First-principles data

1. C15H14N2O2 (space group Pc): r2SCAN+rVV10 mean Bader basin volume V_Bader of C 9.4 Å3, mean Bader basin volume V_Bader of H 6.2 Å3, mean Bader basin volume V_Bader of O 17.4 Å3, mean Bader basin volume V_Bader of N 14.7 Å3
2. CoTiO3 (space group R-3): r2SCAN+U V_zz(Co) 9.23 ×10²¹ V/m², electric field gradient asymmetry η at the cobalt nucleus 0.00, magnitude of the Co quadrupole coupling constant 93.7 MHz, highest Co NQR frequency 20.1 MHz, V_zz(Ti) 2.84 ×10²¹ V/m², electric field gradient asymmetry η at the titanium nucleus 0.00